First-principles data

| crystal | space group | system | method | theoretical band-gap energy [eV] |
|---|---|---|---|---|
| TiCrGa6 | P4/mmm | - | r2SCAN meta-GGA | 0.00 |
| Sr2RuGa3 (10-10) | P63/mmc, No. 194 | 5.0 Å film | HSE06 hybrid DFT | 0.00 |